Simulation summary

Task: estimate the DFT (PBE) result for HfRhGe (space group P-62m, no. 189) (P = 8 GPa).
Answer: mean density of states in a window of roughly ±0.2 eV centred on EF 0.617 states/eV per atom

Task: estimate the r2SCAN meta-GGA result for RhAl (space group P3m1, no. 156).
Answer: mean density of states in a window of roughly ±0.2 eV centred on EF 0.658 states/eV per atom and average electron speed at the Fermi level 4.919 10⁵ m/s